We ran HSE06 on a N–vacancy defect pair (N_O–Va_O) in alpha-Al2O3 (R-3c) (charge 0, spin 1/2, about C1 symmetry, nucleus: N with 4 Al at 1.83 to 1.88 Å, part of the defect, 4.12 Å from the atom with the most spin) and found that its net p spin on the atom (in its PAW sphere) is 0.040 electrons.

When a Co atom occupying a Hf lattice site (Co_Hf) in monoclinic HfO2 (P2_1/c) (charge -2, spin 3/2, about C1 symmetry, nucleus: O with 3 Hf at 2.09 to 2.20 Å and 1 Co at 2.27 Å, 2.27 Å from the atom with the most spin) is calculated with HSE06, the net p spin on the atom (in its PAW sphere) is 0.023 electrons.

We ran HSE06 on Ge on Si's site next to interstitial O in α-quartz SiO2 (P3221) (charge +1, spin 1/2, about C1 symmetry, nucleus: O with 2 Si at 1.59 to 1.63 Å, 3.17 Å from the atom with the most spin) and found that its net p spin on the atom (in its PAW sphere) is 0.019 electrons.